First-principles data

Formula; Space group; Theory; Heat of formation [eV/atom]
monoclinic Cd2Zn4S2Te3Se; Cm, #8; r²SCAN; -0.7